DFT results

## Pd3PtNi6 in Cm, Cm order with 36% unlike pairs
DFT-HSE06 results
remark: doubtful: it includes the strain energy of another functional's geometry
energy relative to the Pm order with 54% unlike pairs: -11.58 meV/atom